With r2SCAN, we obtain for Zn2SnO4 (P4122) with 3.12% of the Zn atoms replaced by Al (7.7×10²⁰ cm⁻³) (neutral dopant in a periodic supercell, site coordinated by 6 O, undoped r2SCAN lattice parameters, without SOC) (remark: the same calculation in HSE06 missed its lab check) an εF − εv of 2.936 eV, a blue shift of the absorption edge of 0.926 eV, an electron Drude effective mass of 0.402 m_e and a bare free-carrier plasmon energy of 1.63 eV. Calculations on cubic GaSb (gallium antimonide) in F-43m (triaxial tension, σ1 = σ2 = σ3) with r2SCAN yield a d(Ga–Sb) of the most stretched bond at mean linear strain ε = 0% of 2.657 angstrom, a d(Ga–Sb) of the most stretched bond at mean linear strain ε = 0.8% of 2.678 angstrom, a d(Ga–Sb) of the most stretched bond at mean linear strain ε = 2% of 2.710 angstrom, a d(Ga–Sb) of the most stretched bond at mean linear strain ε = 4% of 2.763 angstrom, a d(Ga–Sb) of the most stretched bond at mean linear strain ε = 6% of 2.816 angstrom and a d(Ga–Sb) of the most stretched bond at mean linear strain ε = 8% of 2.869 angstrom. Calculations on an H atom (neighbours Zn at 1.67 Å (which has 3 O), In at 1.94 Å (5 O); nearest O at 2.49 and 2.62 Å; H at 2.30 Å) at an O vacancy holding two H (charge 0; as two H on metals; the missing O was bonded to 3 In and 1 Zn; nearest metals In at 2.1 Å, In at 2.1 Å, Zn at 2.3 Å, In at 2.5 Å and Zn at 2.9 Å) in a-InGaZnO (In:Ga:Zn = 3:1:1) with HSE06 on r2SCAN geometries (remark: such values missed their lab check, which had only other elements; a learned potential made the glass) yield a NQCC C_Q for ²H of 0.071 MHz and a η (EFG) of 0.14. With DD-PBE0 on HSE06 geometries, we obtain for a hydrogen interstitial defect complexed with scandium incorporated on the hafnium sublattice in HfZrO4 (HZO) in Pc (polar orthorhombic phase, Hf and Zr in alternate (001) planes, charge +1, spin 1/2, about C1 symmetry, nucleus: Zr with 7 O at 2.02 to 2.28 Å, 2.28 Å from the atom with the most spin) (remark: the isotropic part lacks core polarization) an anisotropic component (A∥ − A_iso)/2 of the ⁹¹Zr hyperfine tensor of 0.32 MHz. With rev-vdW-DF2, we obtain for near-surface diffusion of O deeper into Al/Rh-terminated RhAl(110) (1.3 O nm⁻², initial state: lowest-energy site ≤ 2.15 Å deep, final state: lowest-energy site 2.15–4.3 Å deep) (remark: not checked against measurements) a ZPE-uncorrected overall barrier of 0.38 eV, a change in the energy barrier on including zero-point energy of -0.01 eV and a frequency prefactor evaluated at 300 °C of 3.3e+12 s⁻¹. Calculations on Ir on Ga's site in beta-Ga2O3 in C2/m (octahedral Ga site, neutral, 1e20 defects/cm³, averaged over directions) with HSE06 (partly with r2SCAN force constants) + T-matrix and Boltzmann transport (remark: the same calculation in r2SCAN missed its lab check) yield a lattice thermal conductivity κL at 200 K of 23.6 W m-1 K-1, a lattice thermal conductivity κL at 400 K of 10.9 W m-1 K-1 and a lattice thermal conductivity κL at 600 K of 7.24 W m-1 K-1. With r2SCAN+rVV10, we obtain for a surface Hf atom (bonded to 6 O, and to Cl of the adsorbate; 1.4 Å below the adsorbate-free surface's top heavy atom) beside intact adsorbed NbCl5 on amorphous HfO2 with 6.7 OH per nm² (coverage 0.84 per nm²) (remark: one small patch, and a learned potential made the glass; a bond of the surface opens) a minimum bond distance r_min(Hf–O) of 2.02 angstrom, a distance from Hf to its farthest bonded O neighbor of 2.28 angstrom and a hafnium–chlorine bond distance to the adsorbate of 2.63 angstrom. With PBE0-D3(BJ)/SMD//B3LYP-D4, we obtain for Si-H bond oxidation by H2O2 in aqueous solution (Si cluster model Si(SiH3)3-H) (1 additional explicit water molecule(s), etchant 1 mol/L, stepwise oxidation) (remark: this method missed its lab check; the change with temperature is unreliable) a log10(k_Eyring/s⁻¹) per bond at 80 °C with 1 mol/L etchant of -10.5.